DFT results

## monoclinic La2Pd2Ge in C2/c, #15, compare: mixture
PBEsol results
band gap in PBEsol: 0.00 eV